DFT results

According to DFT-HSE06, the Zr–Zr complex (Zr_Si–Zr_Si) in quartz (SiO2) [P3221] (charge +1, spin 1/2, about C1 symmetry, nucleus: O with 1 Si at 1.62 Å and 1 Zr at 1.90 Å, 2.51 Å from the atom with the most spin) has an a_iso(¹⁷O) of -6.73 MHz, an anisotropic ¹⁷O hyperfine coupling constant b (A∥ = a + 2b) of -7.90 MHz, a C_Q(¹⁷O) of -2.67 MHz, a quadrupolar asymmetry parameter η_Q of 0.36, a Voronoi atomic spin population ρ of 0.042 electrons and a s-orbital spin population in the atom's PAW sphere of 0.001 electrons.
At the PBEsol on HSE06 geometries level, Si on Hf's site next to interstitial Li in monoclinic HfO2 [P21/c] (charge 0, spin 1/2, about C1 symmetry, nucleus: O with 1 Li at 2.04 Å and 3 Hf at 2.10 to 2.15 Å, 2.87 Å from the atom with the most spin) (remark: this charge is never the stable one) shows an a_iso(¹⁷O) of -30.9 MHz, an anisotropic ¹⁷O hyperfine coupling constant b (A∥ = a + 2b) of -5.09 MHz, a C_Q(¹⁷O) of 1.06 MHz and a Voronoi atomic spin population ρ of 0.045 electrons.
According to r²SCAN on HSE06 geometries, an Au interstitial in α-Al2O3 (charge 0, spin 1/2, about C1 symmetry, nucleus: O with 3 Al at 1.82 to 1.95 Å and 1 Au at 2.23 Å, 2.23 Å from the atom with the most spin) (remark: this charge is never the stable one; in a test radical the isotropic part was over 25% off the all-electron value) has an a_iso(¹⁷O) of -104 MHz and an anisotropic ¹⁷O hyperfine coupling constant b (A∥ = a + 2b) of -24.7 MHz.
According to DFT-HSE06, Ca on Y's site next to N on O's site in cubic Y2O3 [Ia-3] (charge +2, spin 1, on the Y site with 6 O at a mean 2.28 Å, about C1 symmetry, nucleus: O with 1 N at 1.26 Å, 1 Ca at 2.39 Å and 2 Y at 2.62 to 2.63 Å, 1.26 Å from the atom with the most spin) has an a_iso(¹⁷O) of -24.2 MHz, an anisotropic ¹⁷O hyperfine coupling constant b (A∥ = a + 2b) of 24.5 MHz, a C_Q(¹⁷O) of -7.93 MHz, a quadrupolar asymmetry parameter η_Q of 0.07, a Voronoi atomic spin population ρ of 0.539 electrons and a s-orbital spin population in the atom's PAW sphere of 0.008 electrons.